DFT results

NiMn₂O₄ (P4₁22) by r2SCAN+U => OER overpotential 0.86 V, Gibbs free energy change for converting adsorbed OH to adsorbed O 2.09 eV, Gibbs free energy of OH adsorption 1.08 eV
BaHgS₂ (Pa3̄) by r2SCAN => optical dielectric constant calculated with r2SCAN 4.98
(0001) La₁₂RuIr₆ surface (R3̄) by r2SCAN => work function φ 2.41 eV
(0 0 1) CdIn₂S₄ surface (Imma) by r2SCAN => surface formation energy 0.43 J/m^2
YAsP₄ (P2₁/m), interstitial H atom by r2SCAN, against HSE06's band edges => ΔE_form(H_i, q = +1) at the VBM 0.40 eV
CaIn₂Se₄ (Fddd) by HSE06+D3 => formation enthalpy -1.10 eV per atom
PdSe (P4₂/m) by r2SCAN+rVV10 => bulk modulus B 109 GPa
Mn₄Se₃Br₂ (P3̄m1) by HSE06 => calculated Eg 1.22 eV
GaNbSi₂₂O₄₈ (P1) by r2SCAN+rVV10 => shear modulus μ 38 GPa, modulus of elasticity in tension 87 GPa
CuHf₃N₃Se₂ (R3̄m) by r2SCAN => bulk modulus B 157 GPa
KMg2Be5P5 (P63/mmc) by r2SCAN+rVV10 => shear modulus μ 37 GPa, modulus of elasticity in tension 94 GPa
SrAl₂As₂ (P2₁/c) by r2SCAN => density 3.96 g cm⁻³, signed distance to the hull of all other phases (positive above) 49 meV per atom
Mn5Si3-type Zr5Si3 (P63/mcm) by r2SCAN => formation enthalpy -0.87 eV per atom [measured: formation enthalpy = -146.7 kcal/mol (298 K)]
GaAl (P4/nmm) by r2SCAN => volume 16.7 Å3/atom
BaSr₂Nb₆F₂₀ (C2/c) by DD-r2SCANH with spin-orbit coupling => smallest vertical gap relative to the band gap Eg, both from DD-r2SCANH 0.00 eV
Ba₂LuHfHO₅ (Cmcm) by r2SCAN+U ΔSCF, scaled to measurement => estimated lowest 4f→5d absorption energy of Ce³⁺ 1.90 eV
Ni2V2O7 (P21/c) by r2SCAN+U => shear modulus μ 58 GPa, modulus of elasticity in tension 150 GPa
LiYMgN₂ (P3m1) by r2SCAN => density 4.10 g cm⁻³, signed distance to the hull of all other phases (positive above) 29 meV per atom, crystal binding energy relative to isolated atoms 4.62 eV per atom
NiPb3 (Pnma) by r2SCAN => volume 24.4 Å3/atom
Ti₇MoN₈ (Amm2), neutral vacancy on the N sublattice by r2SCAN => net magnetic moment of the vacancy supercell relative to the pristine supercell 0.00 μ_B
YAl₂ (Fd3̄m) by PBEsol => magnetization M 0.00 Bohr magnetons per atom
MnGa (R3̄m) by r2SCAN => calculated Eg 0.00 eV
FePt₂Zn (I4/mmm) by r2SCAN => formation enthalpy -0.49 eV per atom
Na₂ZrO₃ (Fddd) by HSE06 => calculated smallest direct band-gap energy Eg,dir 6.10 eV, calculated band gap with SOC 6.10 eV
Li2V7Si4S16 (P1) by r2SCAN+rVV10 => formation enthalpy -1.12 eV per atom
RuPtGa₂ (Fm3̄m) by r2SCAN => density 12.93 g cm⁻³, crystal binding energy relative to isolated atoms 4.89 eV per atom, total density of states (TDOS) at EF 0.35 per eV per atom
HgCd₂F₆ (P6̄) by DD-RSH-CAM with spin-orbit coupling => calculated Eg 6.14 eV
Si by HSE06 => calculated Eg 1.14 eV [measured: band gap = 1.1 eV (diamond structure, 0 K)]
(3 0 1) GeS₂ surface (I4₁/acd) by r2SCAN (remark: may be polar) => surface formation energy 0.51 J/m^2
paramelaconite (Cu₄O₃) by r2SCAN => magnetization M 0.00 Bohr magnetons per atom
LaReBeB3 (Pbam) by r2SCAN => formation enthalpy -0.37 eV per atom
MgIr₂PtGe₂ (Pnma) by r2SCAN => density 13.08 g cm⁻³, signed distance to the hull of all other phases (positive above) 132 meV per atom, crystal binding energy relative to isolated atoms 5.29 eV per atom, total density of states (TDOS) at EF 0.32 per eV per atom